Simulation summary

Formula; Symmetry; Case; Theory; Calculated band-gap energy [eV]
VSiC2; P3m1; under uniaxial strain of -0.5% in the [11-20] direction; GGA-PBEsol; 0.00
Hf6VSb2; P-62m; external pressure of 6 GPa; PBEsol+DMFT; 0.00
CuAuLi8; I41/a; -; r²SCAN+SOC; 0.00
Co2Pb5; R-3m; lattice fixed to that of Pt2Pb5; r²SCAN; 0.00